Q: What does optPBE-vdW give for aluminum at the tin position in half-Heusler TaCoSn (site fraction 1/8) (remark: doubtful)?
A: The total spin moment per cell is 0.280 Bohr magnetons and the largest local spin magnetic moment μ_spin is 0.029 Bohr magnetons.

Task: estimate the HSE06 result for the neutral hafnium vacancy (15-fold site) in Hf2RuSi2 (hafnium ruthenium silicide) (space group C2/m) (30-atom host supercell, chemical potentials taken from the elemental phases) (remark: doubtful: it includes the strain energy of another functional's geometry).
Answer: energy of formation 4.41 eV

Task: estimate the r2SCAN result for yttrium at the tin position in Ca2SnO4 (calcium tin oxide) (space group Pbam) (site fraction 1/4).
Answer: unit-cell edge length a 5.768 Å, lattice parameter b 9.705 Å, lattice parameter c 3.318 Å, mean distance between the dopant and its 6 nearest neighbours 2.242 Å and per-atom volume change ΔV/V_0 1.912 %

Q: What does AM05 give for carbon at the nitrogen position (next to 2 Sc and 4 Y) in Y3Sc2InN6 (yttrium scandium indium nitride) (space group P2/m) (site fraction 1/12) (remark: doubtful)?
A: The total spin moment per cell is 0.109 Bohr magnetons and the largest local spin magnetic moment μ_spin is 0.040 Bohr magnetons.